First-principles data

Calculations on cleavage of iodine from surface-bound AlH$_{3}$I, with AlH$_{3}$ and I both staying adsorbed, on Al$_{3}$Ta(110) terminated by aluminum with r2SCAN+rVV10//rev-vdW-DF2 (remark: this method puts whole depositions too far uphill) yield a reaction energy (each species adsorbed separately) of -0.09 eV.
Calculations on hafnium at the gallium position (HfGa) in monoclinic gallium oxide (4i site, CN = 6 (O), d$_{avg}$ = 2.00 Å, optimal growth limit for incorporation, with μ_Hf − μ_Hf(elemental) = -4.68 eV and μ_Ga − μ_Ga(elemental) = -0.17 eV) with r2SCAN with HSE06 band edges (remark: not checked against measurements) yield a formation energy with Fermi level at valence band top (charge +1) of -2.70 eV and a formation energy with Fermi level in mid gap of -0.60 eV.
Calculations on scandium-doped tetragonal ZrO$_{2}$ (space group P42/nmc) with Sc on 6.25% of its cation sites and compensating vacancies on 1.56% of its O sites (coherent with the (111) plane of the polar phase at -2% biaxial strain, in its own most stable orientation, one SQS supercell (Zr$_{30}$Sc$_{2}$O$_{63}$)) with r2SCAN+rVV10 (remark: not checked against measurements) yield a shortest edge of the pseudocubic cell of 5.068 Å, a middle edge of the pseudocubic cell of 5.073 Å and a longest edge of the pseudocubic cell of 5.181 Å.
Calculations on a two-atom system of uncharged Br and Cs in free space (lowest-energy electronic solution found, vs. two non-interacting atoms) with scalar-relativistic PBE0 (remark: not checked against measurements) yield an interaction energy (1.3 Å apart) of 81.70 eV, an interaction energy (1.4 Å apart) of 57.18 eV, an interaction energy (1.5 Å apart) of 39.89 eV, an interaction energy (1.6 Å apart) of 27.94 eV, an interaction energy (1.8 Å apart) of 13.16 eV and an interaction energy (2 Å apart) of 4.945 eV.
Calculations on the band of the rock of SiH3 bonded to Ge (2 modes per cell) at the reacting site after the step SiH4(g) → SiH3* + H* (at two bonded surface atoms (bare Ge and bare Ge)) on Ge(110) surface with all other sites capped by H (supercell cross-section 1.4 nm²) with rev-vdW-DF2 (remark: the product may have lower forms) yield a harmonic wavenumber (intensity-weighted mean) of 481 cm-1.
Calculations on (O_Se–V_Se) pair, both in one Se plane, in free-standing trigonal-prismatic (2H) monolayer WSe$_{2}$ with rev-vdW-DF2 (remark: not checked against measurements) yield a formation energy when neutral (from O2 gas and solid Se) of 0.82 eV.
With PBE0-D3(BJ), we obtain for the gas-phase reaction Ge(SiMe3)Cl3 → GeCl3 + SiMe3 a bond dissociation enthalpy at 298 K of 319.7 kJ/mol and a reaction entropy at 298 K and 1 bar of 183 J/(mol K).
Calculations on the reaction Ru(tmm)(CO)2* → Ru(tmm)(CO)* + CO* on Ru(0001) (tmm: trimethylenemethane) with rev-vdW-DF2 (remark: this method missed its lab check; the barrier may be too low, as DFT didn't follow the whole path) yield an activation barrier from the adsorbed reactant of 0.41 eV.
Calculations on an O atom (neighbours Ga at 1.83 Å (which has 4 O), Ga at 1.84 Å (4 O)) in amorphous In-Ga-Zn oxide (In:Ga:Zn = 1:3:2) (defect-free, quenched sample 3) with LAK ΔSCF on r2SCAN geometries (remark: not checked against measurements; a learned potential made the glass) yield a core-level O 1s binding-energy shift (relative to its element's mean in the defect-free film) of -0.34 eV.
Calculations on NH$_{3}$* dissociation to NH$_{2}$* and H* on the Mo(110) surface at a Cp precoverage of 2.3 nm⁻² (cell cross-section 1.75 nm^2) with rev-vdW-DF2 (remark: this method missed its lab check on clean surfaces' barriers) yield an activation barrier from the adsorbed reactant of 0.65 eV and a reverse activation barrier from the separately adsorbed products of 1.61 eV.
Calculations on an N dangling bond (backed by three Ga) near the interface of Al2O3 on Al0.25Ga0.75N(0001) (1.0 Å into the Al0.25Ga0.75N from interface 2, the N face, (000-1), of Al0.25Ga0.75N against Al2O3, total charge 0, reaction: N• + H2 → N-H + H) with r²SCAN (remark: one path at one site in one model; the start was held apart, and is no minimum; not checked against measurements) yield a reaction energy (final less initial state) of -0.51 eV.
With HSE06 on r2SCAN geometries, we obtain for an O atom (bonded to 2 Ga and 2 Zn at 1.86 to 2.32 Å) in amorphous Ga-Zn oxide (Ga:Zn = 1:1) (defect-free, quenched sample 2) (remark: such values missed their lab check; a learned potential made the glass; the sign means little, as η is near 1) a quadrupole coupling C_Q of ¹⁷O of -3.49 MHz.
Calculations on EtSH adsorbed on bare monoclinic HfO2(-111) (coverage 0.76 per nm², reacted: split into C2H5S (on Hf) and H (on O), 1 S-H bond opened) with r2SCAN+rVV10 (remark: not checked against measurements; other products may be lower) yield a reactive adsorption energy from the gas (negative if exothermic) of -1.69 eV.
Calculations on a C atom (bonded to 2 C and O, and to Si of the surface) of intact adsorbed acetylacetone (enol) on clean C54-TiSi$_{2}$(001) (adsorbed at an areal density of 0.64/nm²) with r2SCAN on r2SCAN+rVV10 geometries (remark: the thin slab distorts; the surface is metastable, as it has a lower form) yield a Bader charge of C (ground state) of -0.16 e, a Bader charge of C (with the core hole, counting its charge) of -0.82 e and an adsorbate's gain of Bader electrons with the core hole (which overstates the charge transfer) of 0.53.
Calculations on the aqueous species Co(C$_{2}$H$_{3}$N$_{4}$)(H$_{2}$O)$_{5}$⁺ (octahedral, quartet, ligand bound by 1 ring N; ligand, in any protonation state: 3-amino-1,2,4-triazole) with ωB97M-V/SMD//B3LYP-D4 with no outer waters yield an intrinsic atomic orbital charge on Co of 1.41 e, an intrinsic atomic orbital charge on the 3-amino-1,2,4-triazole ligand of -0.66 e, a mean intrinsic atomic orbital charge per water ligand of 0.05 e, an intrinsic atomic orbital charge on the most positive H of 0.434 e and a spin population on Co of 2.79.
Calculations on the reaction CNH2* → CNH* + H* on Si-terminated PtSi(011) (axes b < a < c) with harmonic transition-state theory on r2SCAN+rVV10//rev-vdW-DF2 (remark: the same calculation in rev-vdW-DF2 missed its lab check on barriers; the surface itself rearranges) yield a log10 of the forward rate constant in s⁻¹ (200 °C) of 4.5, a log10 of the forward rate constant in s⁻¹ (300 °C) of 6.1 and a log10 of the forward rate constant in s⁻¹ (400 °C) of 7.2.